DFT results

formula  symmetry  case  theory  surface energy [J/m²]
triclinic ordered Mg0.8Zn0.2In (100) surface  P-1  10.1 Å thick  r2SCAN+D3(BJ)-ATM  0.71